First-principles data

When a freestanding sheet of HfS8Sn2Zr [Pm, No. 6] (2 layers) is calculated with HSE06@PBE, the ionisation energy is 7.19 eV. We ran vdW-DF on neutral H_i in BaMg4Si3 [P4/mmm, No. 123] (32-atom cell, from the pure elements) (remark: doubtful: it includes the strain energy of another functional's geometry) and found that its defect formation enthalpy ΔHf is 0.61 eV. When O12PSb2Sr5 [P-1, No. 2] is calculated with PBE, the ΔHf is -2.17 eV per atom. We ran r²SCAN+D3(BJ)-ATM on neutral Vac_P (site 1 of 2) in NbP2Ta [Pc, No. 7] (32-atom cell, from the pure elements) (remark: doubtful: it includes the strain energy of another functional's geometry) and found that its defect formation enthalpy ΔHf is 4.60 eV. When Sn_Sb (next to 3 Al and 1 In) in AlInSb2 [R3m, No. 160] (1 in 14) is calculated with PET-MAD-S 1.6 (machine-learned potential), the substitutional energy is 0.99 eV. When the (10-10) surface of Cu2Al3 [P-3m1] (10.8 Å film) is calculated with PBEsol, the density of states N(E) averaged over approximately EF ± 0.2 eV is 0.396 states/eV per atom. We ran r2SCAN on Sc_Ta (next to 6 Si, 2 Ta and 4 W) in Si4Ta2TiW [Pmm2, No. 25] (1 in 8) and found that its density of states N(E) averaged over approximately EF ± 0.4 eV is 0.427 states/eV per atom. When a freestanding sheet of Ga2In2SSe3 [Cm, No. 8] (2 layers) is calculated with PBE+D3(BJ), the mh* (harmonic average over directions) is 2.366 m0. When the (100) surface of TiSi [Cmmm] (3.6 Å film) is calculated with PBEsol (remark: doubtful), the density of states N(E) averaged over approximately EF ± 0.2 eV is 0.859 states/eV per atom. We ran PBE on the (100) surface plane of GaGeMn [P4/nmm, No. 129] (9.9 Å film) and found that its mean NN distance is 2.497 Å, its height difference between the highest and lowest nuclei in the film is 8.319 Å and its separation of the closest pair of atoms is 2.451 Å. When Au substituting for Ag (next to 9 Ag and 3 In) in Ag3In [P-6m2] (8.33% Au) is calculated with PBE, the lattice constant a is 3.078 Å, the length of lattice vector c is 9.462 Å, the mean dopant–neighbour distance over the 12 closest atoms is 3.014 Å and the change in cell volume per atom is -0.361 %. When neutral Co_Al in Al2CoCu [P4/mmm, No. 123] (32-atom cell, from the pure elements) is calculated with PBE (remark: doubtful: it includes the strain energy of another functional's geometry), the defect formation enthalpy ΔHf is 0.95 eV.